DFT results

1. monoclinic SrCa3Cl4Br4 (space group Cm): r2SCAN mean nearest-neighbour (NN) distance of strontium for a coordination number of 7 3.027 angstrom, mean nearest-neighbour (NN) distance of calcium for a coordination number of 7 2.933 angstrom
2. monoclinic Sr2Bi2S5 (space group C2/m): r2SCAN mean nearest-neighbour (NN) distance of strontium for a coordination number of 7 3.136 angstrom
3. monoclinic BaSr3Zn4O8 (space group Pm): r2SCAN mean nearest-neighbour (NN) distance of strontium for a coordination number of 7 2.630 angstrom, mean nearest-neighbour (NN) distance of barium for a coordination number of 7 2.746 angstrom